Calculated properties

Calculations on a Zn atom (bonded to 4 O; 3.86 Å from the defect) at an O vacancy (charge 0; the missing O was bonded to 1 In and 1 Ga; nearest metals In at 1.6 Å, Ga at 1.6 Å, In at 3.2 Å, Zn at 3.6 Å and Ga at 3.8 Å) in amorphous InGaZnO4 of low density (4.75 g/cm³) with LAK on r2SCAN geometries (remark: such values missed their lab check; a learned potential made the glass) yield a C_Q(⁶⁷Zn) of 23.0 MHz.